Crystal, Symmetry, System, Method, Result
ZnPdMg2, P4/mmm, +0.5% uniaxial strain along [001], revTPSS, density of states within about 0.2 eV of the Fermi level 0.304 states/eV per atom
SiAl2, I4/mmm, -, PET-OMAD-S (machine-learned potential), volume 15.3 Å³/atom